Computed values

According to PBEsol+D3(BJ), ordered GaP₀.₅Sb₀.₅ in Pmc2₁ has a formation enthalpy of -0.17 eV atom⁻¹. At the BLYP level, Mg₅PdSn in P4/mmm shows a formation enthalpy of -0.38 eV atom⁻¹. According to HSE, Au2SnCuIn2 in C2 (remark: doubtful: it includes the strain energy of another functional's geometry) has a formation enthalpy of -0.04 eV atom⁻¹. At the MACE-MPA-0 (machine-learned potential) level, ZnIn2O4 in Cmcm shows a formation enthalpy of -1.53 eV atom⁻¹. According to rVV10, ordered Cd₀.₇₅Zn₀.₂₅Se₀.₅Te₀.₅ in R3m has a formation enthalpy of -0.47 eV atom⁻¹. At the HSE level, AuIn₂ in P4/mmm (remark: doubtful: it includes the strain energy of another functional's geometry) shows a formation enthalpy of -0.15 eV atom⁻¹. When AuIn2 (Fm-3m) is measured, the formation enthalpy is -18 kcal/mol, or -0.26 eV/atom (298.15 K). At the PET-OMat-S (machine-learned potential) level, KYSe2 in R3m shows a formation enthalpy of -1.76 eV atom⁻¹. At the LDA level, ordered MoS₀.₅Se₀.₅Te in R3m shows a formation enthalpy of -0.51 eV atom⁻¹.